First-principles data

| formula | space group | system | method | remark | result |
|---|---|---|---|---|---|
| orthorhombic CaGaB3O7 | Cmme | - | HSE | - | net spin moment 0.0 Bohr magnetons per atom |
| triclinic Sr12Al14O33 | P1 | - | r²SCAN | - | volume 16 Å^3/atom |
| monoclinic NaCu5As2S8 | Pm | (010) slab | r²SCAN | may be polar | surface formation energy 0.3 J/m2 |
| monoclinic MgAl2O4 | P21/m | - | r²SCAN | - | theoretical E_g 5.1 eV |
| cubic MgTaCoOs | F-43m | (221) slab | r²SCAN | - | surface formation energy 2.6 J/m2 |
| tetragonal Cs2Ir8BeAl5Ge2 | I4/mmm | - | r2SCAN+rVV10 | - | shear modulus μ 46 GPa; elastic modulus (E) 110 GPa |
| tetragonal Mn7SiSb2 | I4mm | - | r²SCAN | - | bulk elastic modulus 75 GPa |
| monoclinic Ti3TaC3Sb2 | P21/m | - | r²SCAN | - | E_f -0.8 eV per atom |
| monoclinic Ag15MoI2F12 | C2/m | - | r²SCAN | - | ρ 7.22 g/cm3; E_compound − E_competing phases 301 meV per atom; cohesive energy 2.92 eV per atom |
| rhombohedral InSbO3 | R-3 | - | HSE | - | theoretical direct band gap 4.21 eV; theoretical band gap with SOC 4.06 eV |
| Mo3Ni20B6 | Fm-3m | (110) surface, no spin | GGA-PBEsol | - | surface formation energy 2.8 J/m2 |
| monoclinic Hf2Ti2C3H | C2/m | - | r²SCAN | - | volume 11 Å^3/atom |